Simulation summary

Calculations on Co₃Lu [No. 166] with r2SCAN yield a formation enthalpy of -0.16 eV per atom.
Calculations on LiCaIrH6 [F-43m] with r2SCAN yield a formation enthalpy of -0.65 eV per atom.
With r2SCAN+rVV10, we obtain for AuSb₄Te₇ [No. 164] a formation enthalpy of -0.10 eV per atom.
Calculations on ZnSc₂Sb [No. 38] with r2SCAN yield a formation enthalpy of -0.69 eV per atom.
With r2SCAN, we obtain for RhY₆P₂S₃ [No. 12] a formation enthalpy of -1.90 eV per atom.
With r2SCAN, we obtain for Nb₃FeSe₆ [No. 182] a formation enthalpy of -0.93 eV per atom.
Calculations on C₁₇H₁₄BrNO₄ [No. 2] with r2SCAN+rVV10 yield a formation enthalpy of -0.20 eV per atom.
Calculations on Ni₃LaSi [No. 99] with r2SCAN yield a formation enthalpy of -0.50 eV per atom.